DFT results

Si3Ge (space group P-4m2) in which B replaces 1.04% of the Si atoms (3.8×10²⁰ cm⁻³), ordered alloy, periodic neutral dopants, site beside 4 Si, r2SCAN lattice of the undoped material, site symmetry -42m, SOC not included; DFT (r2SCAN) (remark: not checked against measurements; another form is close in energy, and other methods may prefer it); valence band maximum minus Fermi energy for the pristine crystal with an equal number of holes in the rigid-band picture: 0.187 eV; rigid-band DOS at EF of the host at the same p-type carrier concentration: 3.4e+21 per eV per cm³
GaAlAs2 (space group P-4m2) in which Be replaces 3.12% of the Ga atoms (3.4×10²⁰ cm⁻³), ordered alloy, neutral dopants in a periodic supercell, undoped r2SCAN lattice parameters, without SOC; TASK on r2SCAN geometries (remark: not checked against measurements); VBM position above EF: 0.122 eV; distance of the Fermi level below the bottom of the conduction band: 2.119 eV
Zn-substituted AlSb (F-43m, 1.56% Zn occupancy on the Al site, 2.7×10²⁰ cm⁻³), periodic doping, neutral charge state, lattice vectors held at pristine r2SCAN+rVV10 values, SOC off; TASK on r2SCAN geometries (remark: not checked against measurements); hole Fermi energy (Ev − EF) with the acceptors replaced by host atoms and their holes compensated by jellium: 0.115 eV
Zn-substituted SiGe (F-43m, 3.12% Zn occupancy on the Si site, 7.3×10²⁰ cm⁻³), ordered alloy, neutral dopants in a periodic supercell, undoped r2SCAN lattice parameters, without SOC; TASK on r2SCAN geometries (remark: not checked against measurements; the band is ill-defined at some k-points; the Fermi level is uncertain); VBM position above EF: 0.433 eV; distance of the Fermi level below the bottom of the conduction band: 1.350 eV
InAlP2 (P-4m2) with Mg on 12.5% of the Al sites (1.4×10²¹ cm⁻³), ordered alloy, periodic array of neutral dopants, at the undoped r2SCAN lattice, no spin-orbit coupling; HSE06 on r2SCAN geometries (remark: not checked against measurements); hole Fermi energy (Ev − EF) with the acceptors replaced by host atoms and their holes compensated by jellium: 0.317 eV
heavily carbon-doped GaP (F-43m, 1.5×10²¹ dopant atoms/cm³ on 6.25% of the phosphorus sites), neutral dopants on a regular lattice, r2SCAN cell of the dopant-free crystal, SOC off; LAK on r2SCAN geometries (remark: not checked against measurements); valence band maximum minus Fermi energy for the pristine crystal with an equal number of holes in the rigid-band picture: 0.324 eV; rigid-band DOS at EF of the host at the same p-type carrier concentration: 7.6e+21 per eV per cm³
Mg-doped cubic BN (F-43m) with 6.25% of the B sites substituted (5.3×10²¹ cm⁻³), neutral dopants on a regular lattice, r2SCAN cell of the dopant-free crystal, SOC off; HSE06 on r2SCAN geometries (remark: not checked against measurements; the band is ill-defined at some k-points; the Fermi level is uncertain); VBM position above EF: 0.366 eV; distance of the Fermi level below the bottom of the conduction band: 5.741 eV
Zn-substituted AlAs (F-43m, 3.12% Zn occupancy on the Al site, 6.8×10²⁰ cm⁻³), neutral dopants on a regular lattice, r2SCAN cell of the dopant-free crystal, SOC off; HSE06 on r2SCAN geometries (remark: not checked against measurements); valence band maximum minus Fermi energy for the pristine crystal with an equal number of holes in the rigid-band picture: 0.150 eV; rigid-band DOS at EF of the host at the same p-type carrier concentration: 6.7e+21 per eV per cm³